Simulation summary

According to optB88-vdW, VPd6In in P4/mmm, No. 123 (remark: doubtful: it includes the strain energy of another functional's geometry) has a formation energy of -0.35 eV atom⁻¹.
At the PET-OMAD-S (machine-learned potential) level, Ta2NbW5 in Amm2, No. 38 shows a formation energy of -0.06 eV atom⁻¹.
At the PBEsol level, Ru7Co in R-3m, No. 166 shows a formation energy of 0.44 eV atom⁻¹.
At the WC level, Mg2HfGeO6 in R3, No. 146 (ε_[0001] = +3.6%, uniaxial) shows a directionally averaged hole effective mass (harmonic mean) of 1.498 mₑ.
According to PET-OMat-S+D3(BJ) (machine-learned potential), C6H14O5 in C2, No. 5 (external pressure of 6 GPa) has a lowest zone-centre optic mode frequency (negative when imaginary) of 136.2 cm⁻¹.
At the r²SCAN level, Al3B4N6As in R3m, No. 160 (biaxially strained by -0.8% in the (0001) plane) shows a reflectivity at 589 nm of 7.683 %, a n(589 nm) of 1.735, an extinction coefficient k at 589 nm of 0.195, a n(193 nm) of 2.867 and an extinction coefficient k at 193 nm of 0.818.
According to HSE06, PdPt3Si4 in Pm, No. 6 has a near-Fermi-level density of states (DOS, window half-width ≈ 0.4 eV) of 0.205 states/eV per atom.
According to HSE06+BSE, H6SeSBr2 in R3m (-0.5% biaxial strain in the (0001) plane) has a lowest direct exciton binding energy of 0.764 eV, a first bright exciton energy E_X of 4.864 eV and a n at 589 nm including e–h interaction of 2.249.
According to r²SCAN, Ag5Pt2 in I4/mmm, No. 139 has a formation energy of 0.00 eV atom⁻¹.
According to r²SCAN, LiLuCl4 in I41/a, No. 88 (biaxially strained by +2.4% in the (100) plane) has a volume of 22.4 Å³ per atom.
According to GW (G₀W₀@r2SCAN), Zr4Pt4SnGeSi2 in Pm, No. 6 (ε_[001] = +2.4%, uniaxial) has a computed band gap of 1.45 eV.
At the PET-MAD-S 1.6 (machine-learned potential) level, Sc2Ru4GaTl in P4/mmm, No. 123 shows a single-crystal elastic constant C44 of 62.60 GPa, a Voigt-Reuss-Hill Poisson ratio ν_VRH of 0.334, a polycrystalline P-wave velocity of 4.976 km s⁻¹, an isotropic aggregate V_S of 2.482 km s⁻¹ and a θ_D^el of 330.5 K.
According to PET-OMat-S (machine-learned potential), Na2SeS in P63mc, No. 186 (biaxially strained by +0.8% in the (10-10) plane) has an elastic strain energy of 0.365 meV/atom and an average in-plane stress (tensile positive) of 0.306 GPa.
At the HSEsol level, Ca2TiSnO6 in Fm-3m shows a computed band gap of 4.86 eV.
At the rVV10 level, C4H4TlI3N2 in P-1, No. 2 (external pressure of 4 GPa) shows an average electron effective mass of 0.73 mₑ.
At the PET-OMat-S (machine-learned potential) level, Rb3MnO4 in I-42m, No. 121 (external pressure of 1 GPa) shows a volume of 21.1 Å³ per atom.